formula  space group  system  method  remark  result
pristine Ru(0001)  -  tetrakis(ethylmethylamido)hafnium adsorbed on a full inhibitor layer of aniline (bound by aniline → C6H6N* + ½ H2; 1.9 per nm²), 1.57 nm² supercell  optB88-vdW//r2SCAN+rVV10  not checked against measurements  adsorption energy for molecular (undissociated) adsorption, negative if favorable -1.37 eV
HfZrO4  Pc  Al on Hf's site next to a vacancy of O, polar orthorhombic phase, Hf and Zr in alternate (001) planes, charge 0, spin 1/2, on the O site with 2 Hf and 2 Zr at a mean 2.19 Å, about C1 symmetry, nucleus: O with 1 Al at 2.01 Å, 2 Zr at 2.19 to 2.46 Å and 1 Hf at 2.21 Å, 2.21 Å from the atom with the most spin  r2SCAN on HSE06 geometries  -  ¹⁷O nuclear quadrupole coupling e²Qq/h -1.21 MHz; integrated spin magnetization in the atom's Voronoi volume 0.035 electrons